According to r²SCAN, Zr3NiPt2Zn3 in P-62m, #189 has a size of the Ni NMR quadrupolar coupling C_Q of 4.35 MHz, a highest zero-field quadrupole resonance frequency of the Ni nuclei of 2.18 MHz, a main component V_zz of the EFG tensor at Zn of 0.58 ×10²¹ V/m², an electric field gradient asymmetry η at the zinc nucleus of 0.76, a size of the Zn NMR quadrupolar coupling C_Q of 1.70 MHz and a highest zero-field quadrupole resonance frequency of the Zn nuclei of 0.467 MHz.

At the r²SCAN level, LaCoAl4 in Pmma, #51 shows a size of the Co NMR quadrupolar coupling C_Q of 17.1 MHz and a highest zero-field quadrupole resonance frequency of the Co nuclei of 3.65 MHz.